Simulation summary

DFT-PBEsol run on MoAg8 [I4/mmm] finished: formation energy = 0.31 eV per atom
DFT (LDA) run on tetragonal SrIrGa3 [I4mm] finished: formation energy = -0.53 eV per atom
optPBE-vdW run on trigonal HfPt3S6Se2 [P3m1] finished: formation energy = -0.76 eV per atom
PET-OMAD-S (machine-learned potential) run on rhombohedral LaZnGa2 [R-3m] finished: formation energy = -0.49 eV per atom
DFT-HSE06 run on WPtRu [P4/nmm] finished: formation energy = -0.08 eV per atom
DFT-PBEsol run on orthorhombic K2PdS2 [Immm] finished: formation energy = -0.95 eV per atom
TM run on Mg2Y2AgAu3 [I4mm] finished: formation energy = -0.52 eV per atom
PET-MAD-S 1.6 (machine-learned potential) run on trigonal InGaAl2P4 [P3m1] finished: formation energy = -0.56 eV per atom
PET-OMat-S (machine-learned potential) run on Fe3Pt3Sb2As [P-6] finished: formation energy = 0.06 eV per atom
r2SCAN+D3(BJ)+SOC run on cubic Hf3Sn [Pm-3n] finished: formation energy = -0.27 eV per atom
optB86b-vdW run on Zn5TeSe4 [Immm] (remark: doubtful: it includes the strain energy of another functional's geometry) finished: formation energy = -0.37 eV per atom
SOGGA run on rhombohedral Pd3MoSe5 [R3] finished: formation energy = -0.14 eV per atom
DFT-r2SCAN run on trigonal Zn4SSe3 [P3m1] finished: formation energy = -0.87 eV per atom
DFT-r2SCAN run on Hf2MoPd [P4/mmm] finished: formation energy = -0.45 eV per atom
DFT-r2SCAN run on tetragonal Ti4TaAg3 [P4/mmm] finished: formation energy = 0.08 eV per atom
DFT-r2SCAN run on orthorhombic Zn6S5Se [C222] finished: formation energy = -0.97 eV per atom
WC run on tetragonal NaAlSi [P4/nmm] finished: formation energy = -0.11 eV per atom
r2SCAN+SOC run on tetragonal BaMgTiSe4 [P4/nbm] finished: formation energy = -1.64 eV per atom
DFT-HSE06 run on hexagonal NaBeAs [P-6m2] finished: formation energy = -0.47 eV per atom
PET-OMat-S (machine-learned potential) run on tetragonal Ca2PdInN [P4/mmm] finished: formation energy = -0.50 eV per atom
DFT-HSE06 run on tetragonal TaHfSi2P2 [P4mm] (remark: doubtful: it includes the strain energy of another functional's geometry) finished: formation energy = -0.78 eV per atom
MACE-MPA-0+D3(BJ) (machine-learned potential) run on orthorhombic CaMgSn2O6 [Imm2] finished: formation energy = -2.36 eV per atom
PET-MAD-S 1.6 (machine-learned potential) run on TiPtSi [F-43m] finished: formation energy = -1.04 eV per atom
SevenNet-l3i5 (machine-learned potential) run on tetragonal SrHfO3 [I4/mcm] finished: formation energy = -3.39 eV per atom; vs measured: SrHfO3 (monoclinic): formation enthalpy -1827 kJ/mol, or -3.787 eV/atom